Simulation summary

EuCo4P3 (P4/mmm), biaxially strained by +2% in the (001) plane; DFT-HSE06; DOS near EF (about ±0.2 eV): 0.270 states/eV per atom; spin polarisation near the Fermi level: 11.88 %; maximum local spin moment: 6.883 Bohr magnetons; elastic strain energy: 10.76 meV atom⁻¹; average in-plane stress (tensile positive): 6.401 GPa
La4PtSe3 (Cmmm); DFT-r2SCAN; DOS near EF (about ±0.2 eV): 0.676 states/eV per atom
LaNbCo4 (F-43m); DFT-HSE06; DOS near EF (about ±0.2 eV): 0.837 states/eV per atom
VTiSi4 (F222), biaxially strained by +1.5% in the (001) plane; DFT-PBEsol; DOS near EF (about ±0.2 eV): 0.335 states/eV per atom; elastic strain energy: 6.565 meV atom⁻¹; average in-plane stress (tensile positive): 5.143 GPa
1T-niobium(IV) selenide, +2.4% [1-100] uniaxial strain, lateral dimensions fixed; MS-PBEl; DOS near EF (about ±0.2 eV): 0.627 states/eV per atom; average Fermi velocity: 4.361 10⁵ m/s
cubic perovskite SrTaO3 (Pm-3m), (110) biaxial strain, ε∥ = +4.5%, ε⊥ = 0; AM05; DOS near EF (about ±0.2 eV): 0.257 states/eV per atom; elastic strain energy: 62.56 meV atom⁻¹; average in-plane stress (tensile positive): 15.75 GPa
Mg2Sc2Pt3 (R-3m), biaxially strained by +3% in the (0001) plane; DFT (LDA); DOS near EF (about ±0.2 eV): 0.573 states/eV per atom
LaPt4In (Cmmm); r2SCAN+rVV10; DOS near EF (about ±0.2 eV): 0.371 states/eV per atom
ScHf2VC4 (P2/m); BEEF-vdW; DOS near EF (about ±0.2 eV): 0.200 states/eV per atom
MnPtCo2 (P4/mmm); DFT-r2SCAN; DOS near EF (about ±0.2 eV): 0.641 states/eV per atom; average Fermi velocity: 4.663 10⁵ m/s; spin polarisation near the Fermi level: -48.77 %; maximum local spin moment: 3.597 Bohr magnetons
LuZn4 (I4/mmm); DFT-PBEsol; DOS near EF (about ±0.2 eV): 0.256 states/eV per atom; G_VRH: 32.38 GPa; E_Hill: 86.17 GPa; νH: 0.330; longitudinal sound velocity vl (polycrystalline): 3.786 km s⁻¹; shear sound speed (polycrystalline): 1.905 km s⁻¹
Fe5Zn (Cmmm); DFT-r2SCAN (remark: doubtful: the average over energy may be far from the value at the Fermi level itself, and can even change the other way); DOS near EF (about ±0.2 eV): 0.479 states/eV per atom
ThSi2-type YSi2 (I41/amd), +1% biaxial strain in the (110) plane, other dimensions held; DFT-PBEsol; DOS near EF (about ±0.2 eV): 0.406 states/eV per atom; elastic strain energy: 2.509 meV atom⁻¹; average in-plane stress (tensile positive): 2.114 GPa
Ta3B2 (P4/mbm), (110) biaxial strain, ε∥ = -4.5%, ε⊥ = 0; rSCAN; DOS near EF (about ±0.2 eV): 0.236 states/eV per atom
BaIrO2 (Cmcm), biaxially strained by +2% in the (010) plane; rVV10+SOC; DOS near EF (about ±0.2 eV): 0.425 states/eV per atom
ScTi3P2 (I4mm); r2SCAN+SOC; DOS near EF (about ±0.2 eV): 0.745 states/eV per atom
Zr4Si2CN (P-3m1); DFT-r2SCAN; DOS near EF (about ±0.2 eV): 0.363 states/eV per atom; G_VRH: 98.49 GPa; E_Hill: 246.5 GPa; single-crystal elastic constant C11: 264.8 GPa; single-crystal elastic constant C12: 93.29 GPa; single-crystal elastic constant C13: 120.7 GPa
Co4Al2Si3Ge (Cm), at p = 15 GPa; DFT-PBEsol; DOS near EF (about ±0.2 eV): 0.272 states/eV per atom
AsSb5 (Cm), biaxially strained by -1.6% in the (001) plane; DFT (LDA); DOS near EF (about ±0.2 eV): 0.115 states/eV per atom
Mg5Zr3 (I4/mmm); DFT-PBEsol; DOS near EF (about ±0.2 eV): 0.991 states/eV per atom
FeTlAl (I4mm), on the lattice of FeGeAl; DFT (LDA); DOS near EF (about ±0.2 eV): 0.599 states/eV per atom; average Fermi velocity: 1.797 10⁵ m/s
In4AlN4As (I-4m2); DFT-PBEsol; DOS near EF (about ±0.2 eV): 0.161 states/eV per atom
ordered Sn2Se2.5S0.5 (C2/m); DFT (LDA); DOS near EF (about ±0.2 eV): 0.322 states/eV per atom
Y2CoPdC (P4/mmm); BEEF-vdW; DOS near EF (about ±0.2 eV): 0.504 states/eV per atom
In4NSb3 (I222); DFT-r2SCAN; DOS near EF (about ±0.2 eV): 0.428 states/eV per atom
Ag4Al3 (I4mm), +2.4% biaxial strain in the (001) plane; AM05; DOS near EF (about ±0.2 eV): 0.410 states/eV per atom
Ti2FeCoSb2 (R3m); DFT-r2SCAN (remark: doubtful); DOS near EF (about ±0.2 eV): 0.480 states/eV per atom; spin polarisation near the Fermi level: -87.73 %; maximum local spin moment: 1.853 Bohr magnetons
Mg3Pd4Hg2 (P-3m1); DFT-r2SCAN; DOS near EF (about ±0.2 eV): 0.336 states/eV per atom
Fe2Mn3Pt2Ni (Pmm2); SCAN+rVV10; DOS near EF (about ±0.2 eV): 0.795 states/eV per atom; spin polarisation near the Fermi level: 22.32 %; maximum local spin moment: 3.332 Bohr magnetons
Au5SnSb (P4/mmm); DFT (LDA); DOS near EF (about ±0.2 eV): 0.423 states/eV per atom
LaNi (Cmcm); DFT-r2SCAN; DOS near EF (about ±0.2 eV): 0.829 states/eV per atom; average Fermi velocity: 3.998 10⁵ m/s
InGaSe3 (R3m); optB88-vdW; DOS near EF (about ±0.2 eV): 0.227 states/eV per atom